Calculated properties

AgS2Sc (P-3m1), H_i center; HSE06; (1-/1+) defect level above the top of the valence band: 1.48 eV; (1-/1+) defect level below the bottom of the conduction band: 0.46 eV
FeHf4Ir3 (I4/mmm), neutral V_Fe center, Fe-rich; r2SCAN; unrelaxed formation energy E_f: 0.44 eV; total moment difference (final − initial): -2.3 Bohr magnetons
orthorhombic SbZn (Pbca), Se_Sb center; r2SCAN with HSE06 band edges; (1-/1+) defect level above the top of the valence band: 0.22 eV; (1-/1+) defect level below the bottom of the conduction band: 0.40 eV; (3-/1-) defect level above the top of the valence band: 0.52 eV; (3-/1-) defect level below the bottom of the conduction band: 0.10 eV
Au2SnSrZn (I-4m2), (001)-oriented surface, terminated by half a layer of Au over ZnSn; r2SCAN; work function φ: 4.62 eV